[r2SCAN+rVV10] pristine palladium (111) substrate, surface Pd atom (bonded to 9 Pd, and to Cl of the adsorbate; level with the adsorbate-free surface's top heavy atom; one of 2 alike) beside intact adsorbed MoO2Cl2, adsorbed at an areal density of 0.95/nm² (remark: at best metastable, as a reacted form is lower): shortest Pd-Pd bond distance = 2.71 Å, longest Pd–Pd bond length = 2.82 Å, distance from surface Pd to the bonded Cl atom of the adsorbate = 2.38 Å